Simulation summary

Task: estimate the PBE+D3(BJ) result for NaLi2F3 in Immm (remark: doubtful: the cell and its end members may not have kept one structure).
Answer: ΔH_mix relative to LiF (Fm-3m) and NaF (Fm-3m) 44.75 meV atom⁻¹

Q: What does LDA give for Na3LiF4 in Pm-3m (remark: doubtful: the cell and its end members may not have kept one structure)?
A: The ΔH_mix relative to LiF (Fm-3m) and NaF (Fm-3m) is 57.77 meV atom⁻¹.